{"formula": "BaRaCaSO₆", "sg": "F-43m, no. 216", "xc": "GGA-PBEsol", "theoretical bandgap energy [eV]": 3.06}
{"formula": "SnSi₇", "sg": "P-4m2, no. 115", "case": "-1% biaxial strain in the (001) plane", "xc": "rVV10", "theoretical bandgap energy [eV]": 0.31}